With r2SCAN meta-GGA, we obtain for Ti₂S (space group P6₃/mmc, no. 194) (lattice fixed to that of Hf₂S) a density of states within about 0.2 eV of the Fermi level of 0.920 states/eV per atom.
With HISS, we obtain for H₄MnAs₃NS₆ (space group R3, no. 146) a net moment of 0.33 μB/atom.
Calculations on Zn₂SiSe₄ (space group I-42d, no. 122) with MS0 (remark: doubtful: it includes the strain energy of another functional's geometry) yield an energy of formation of -0.45 eV/atom.
Calculations on NbSn₄S₈Se₂ (space group P3m1, no. 156) (+1.5% shear, axes [11-20] and [0001]) with r²SCAN+rVV10 yield a density of states within about 0.4 eV of the Fermi level of 0.153 states/eV per atom, an energy relative to the unstrained cell of 0.171 meV/atom and a shear stress of 0.155 GPa.
Calculations on Ta5Ag3 (space group C2/m) with DFT (PBEsol) yield a volume of 17.3 Å³/atom.
Calculations on TaNb₂W₄Mo (space group R-3m, no. 166) with r2SCAN meta-GGA yield a density of states within about 0.2 eV of the Fermi level of 0.473 states/eV per atom, a shear modulus (Hill average) of 103.9 GPa, a Young's modulus (Hill average) of 275.0 GPa, an elastic constant C11 of 383.9 GPa, an elastic constant C12 of 194.8 GPa and an elastic constant C13 of 196.3 GPa.
With SOGGA, we obtain for Hf₂CrSi₂ (space group C2/m, no. 12) a net moment of 0.15 μB/atom.
Calculations on Ba₂Au₃In₄Ga (space group P-4m2, no. 115) (-1% biaxial strain parallel to (100)) with DFT (PBEsol) yield a volume of 25.3 Å³/atom.
Calculations on LiPd₂ (space group Fd-3m, no. 227) with OFR2 yield a density of states within about 0.2 eV of the Fermi level of 0.455 states/eV per atom.
Calculations on CdHg2Zn2Se5 (space group R3m) with HSE06 hybrid DFT yield a volume of 26.8 Å³/atom.
Calculations on α-Fe2O3 (space group R-3c) (+3.38% shear strain between [11-20] and [0001]) with PBEsol+DMFT yield a largest lasting moment of a d shell in the paramagnet of 4.714 μB and a largest instantaneous moment of a d shell of 4.740 μB.
Calculations on Sr5Pd (space group P4/mmm) with HSE06 hybrid DFT (remark: without LO-TO splitting) yield a top optical phonon of 130 cm-1.